DFT results

According to r2SCAN on r2SCAN+rVV10 geometries, a surface Hf atom (bonded to 5 O and F, and to Br of the adsorbate; 3.2 Å below the adsorbate-free surface's top heavy atom) beside reacted HBr (split into Br (on Hf) and H (on O)) on amorphous HfO$_{2}$ surface with F at an areal density of 6.7 atoms/nm² (adsorption density 0.84 nm⁻²) (remark: one small patch, and a learned potential made the glass; the surface is metastable, as it has a lower form; other products may be lower) has a Q$_{Bader}$ of Hf (ground state) of 2.62 e and a final-state Bader charge of Hf, including the core-hole charge of 2.71 e.